DFT results

hexagonal Nb3Ta2HfN6 (space group P-6m2), substitutional O on the N site (next to 6 Nb), 1 in 24
functional: DFT (PBEsol)
energy of substitution: -0.60 eV

ferroelectric LiNbO3 (space group R3c), Ge substituting for Nb, 1 in 8
functional: DFT (PBEsol)
energy of substitution: 6.23 eV

CoSn2 (space group I4/mcm), Ni substituting for Co, 1 in 8
functional: DFT-LDA
remark: doubtful: it includes the strain energy of another functional's geometry
energy of substitution: -0.09 eV

monoclinic lead titanate (space group C2/c), substitutional Ge on the Pb site (site 2 of 2), 1 in 8
functional: DFT-LDA
remark: doubtful: it includes the strain energy of another functional's geometry
energy of substitution: 0.06 eV

Cr3Si-type AlMo3, substitutional Zr on the Al site, 1 in 8
functional: SCAN
remark: doubtful: it includes the strain energy of another functional's geometry
energy of substitution: 2.08 eV

pyrite platinum pernitride, substitutional Y on the Pt site, 1 in 8
functional: DFT (r2SCAN)
energy of substitution: -1.80 eV

monoclinic GaBPSb (space group Cm), substitutional Ge on the P site (next to 1 B), 1 in 6
functional: MACE-MPA-0 (machine-learned potential)
energy of substitution: 1.05 eV

hexagonal Y2CSe (space group P63/mmc), substitutional N on the C site, 1 in 8
functional: DFT (PBEsol)
energy of substitution: -2.80 eV

monoclinic RuHfGe (space group Cc), substitutional Bi on the Ge site (next to 3 Hf and 6 Ru), 1 in 12
functional: vdW-DF-cx
remark: doubtful: it includes the strain energy of another functional's geometry
energy of substitution: 2.28 eV

YAgCu (space group I4mm), Ca substituting for Y, 1 in 9
functional: PET-OMat-S (machine-learned potential)
energy of substitution: 0.47 eV

hexagonal In3Ni3Mg2 (space group P63/mcm), substitutional Cd on the In site, 1 in 12
functional: PET-OMat-S (machine-learned potential)
energy of substitution: 0.33 eV

cubic InCuPdRh (space group F-43m), substitutional Ag on the Rh site, 1 in 8
functional: r2SCAN+D3(BJ)-ATM
remark: doubtful
energy of substitution: 0.78 eV

wurtzite magnesium selenide, substitutional P on the Se site, 1 in 24
functional: r2SCAN+rVV10
remark: doubtful: it includes the strain energy of another functional's geometry
energy of substitution: 3.17 eV

monoclinic Nb2Hf2S5Te3 (space group Pm), substitutional As on the Te site (site 3 of 3), 1 in 6
functional: r2SCAN+D3(BJ)
energy of substitution: 0.49 eV

beta-copper(II) orthovanadate, substitutional Si on the vanadium site, 1 in 4
functional: hybrid DFT (HSE06)
remark: not the ground state
energy of substitution: 1.60 eV

trigonal YSb4Te7 (space group P-3m1), substitutional Mn on the Sb site (6-fold site), 1 in 12
functional: rVV10
remark: doubtful
energy of substitution: 0.01 eV

wolframite-type GaTaO4 (space group P2/c), Al substituting for Ta, 1 in 4
functional: hybrid DFT (HSE06)
remark: doubtful: it includes the strain energy of another functional's geometry
energy of substitution: 5.27 eV

tetragonal Pd2YMg (space group P4/mmm), substitutional Sn on the Mg site, 1 in 8
functional: r2SCAN+SOC
remark: doubtful: it includes the strain energy of another functional's geometry
energy of substitution: 0.19 eV

SnSi9 (space group Cm), Ge substituting for Si (site 1 of 5), 1 in 27
functional: r2SCAN+SOC
remark: doubtful: it includes the strain energy of another functional's geometry
energy of substitution: 0.01 eV

wurtz-stannite copper cadmium tin sulfide, substitutional Zn on the Cd site, 1 in 4
functional: SevenNet-l3i5 (machine-learned potential)
energy of substitution: -0.28 eV

YOCl (space group R-3m), Te substituting for Cl, 1 in 8
functional: MACE-MPA-0 (machine-learned potential)
remark: doubtful: it includes the strain energy of another functional's geometry
energy of substitution: 2.91 eV

PdVTe4, substitutional Fe on the vanadium site in a sheet, 1 in 6
functional: hybrid DFT (HSE06)
remark: doubtful: it includes the strain energy of another functional's geometry
energy of substitution: 2.02 eV

stannite copper zinc germanium sulfide (space group I-42m), substitutional Ag on the Ge site, 1 in 4
functional: DFT (PBEsol)
energy of substitution: 1.95 eV

chalcopyrite cadmium germanium phosphide (space group I-42d), substitutional Co on the Ge site, 1 in 8
functional: DFT (r2SCAN)
energy of substitution: 1.17 eV